MoCo₂Cu (No. 139) by SevenNet-l3i5 (machine-learned potential) -> bulk modulus 250 GPa
In₃Ga₂P₄Sb (0 1 0) surface (No. 8), 4.1 Å thick film by DFT (PBEsol) -> surface energy 0.55 J/m2
VPt (1 1 0) surface (No. 123), 9.4 Å thick film by DFT (PBEsol) -> surface energy 2.99 J/m2
CaZnIn₂N₂ (No. 74) by GAM -> formation energy 0.29 eV/atom
Ta3In (Pm-3n), neutral Ta vacancy, 32-atom cell by SOGGA11 -> density of states within about 0.4 eV of the Fermi level 1.106 states/eV per atom
marcasite-type NiSe2 (Pnnm), (001) surface, 5.4 Å film by DFT (PBEsol) -> density of states within about 0.2 eV of the Fermi level 0.532 states/eV per atom
Ge5Si7 (Pmm2) by DFT (r2SCAN) -> calculated widest gap near the Fermi level 0.647 eV, calculated gap between filled and empty levels 0.647 eV
ZnVO₃ (0 0 1) surface (No. 2), 19.9 Å thick film by hybrid DFT (HSE06) -> largest spin moment on one atom 0.802 μB